Simulation summary

We ran DFT-LDA on the lead tin oxide PbSn$_{3}$O$_{4}$ in Pmm2, #25 and found that its V/N is 17.2 Å³ per atom.
We ran DFT (PBE) on NiPdGeSi in Pmn2$_{1}$, #31 and found that its V/N is 14.5 Å³ per atom.
When the platinum palladium nickel silicide PtPd$_{2}$NiSi$_{4}$ in Pm, #6 is calculated with DFT (PBEsol), the V/N is 14.0 Å³ per atom.
When Al$_{3}$PAs$_{2}$ in I$\bar{4}$m2, #119 is calculated with DFT (PBEsol), the V/N is 22.1 Å³ per atom.
We ran DFT (PBE) on intermetallic YAuZn$_{4}$ in P6/mmm, #191 and found that its V/N is 17.8 Å³ per atom.
We ran PBE+D3(BJ) on SnZrS$_{2}$Se$_{2}$ in Pm, #6 and found that its V/N is 23.9 Å³ per atom.
We ran DFT (PBEsol) on the molybdenum titanium carbide MoTiC$_{2}$ in P$\bar{6}$m2, #187 and found that its V/N is 11.7 Å³ per atom.
When rock-salt MgSe in Fm-3m is calculated with PET-MAD-S 1.6 (machine-learned potential), the V/N is 20.5 Å³ per atom.